DFT results

Q: What does optB88-vdW give for lawrencite (FeCl2)?
A: The a is 3.507 angstrom and the lattice parameter c is 17.550 angstrom.
When it is measured, a = 3.593, c = 17.58 Å (lawrencite, 298 K, X-ray diffraction).